{"compound": "MgZn4Se3Te2", "space_group": "R3m", "system": "-1% equibiaxial strain in (0001)", "method": "PBEsol", "lowest ω_opt(Γ) (< 0 if imaginary) [cm⁻¹]": 24.83}
{"compound": "LiLa2AuO2Te2", "space_group": "P-4m2", "method": "MACE-MPA-0 (machine-learned potential)", "lowest ω_opt(Γ) (< 0 if imaginary) [cm⁻¹]": 30.40}